{"compound": "alpha-Ti", "system": "+0.75% uniaxial strain along [0001]", "method": "DFT (LDA)", "lowest zone-centre optic mode frequency (negative when imaginary) [cm⁻¹]": 99.87}
{"compound": "cubic SrTiO3", "space_group": "Pm-3m, #221", "system": "+2% biaxial strain in the (001) plane, other dimensions held", "method": "DFT (LDA)", "⟨dNN⟩ [Å]": 2.112, "shortest O–neighbor distance in the first coordination shell [Å]": 1.931, "longest O–neighbour distance in the first coordination sphere [Å]": 1.969}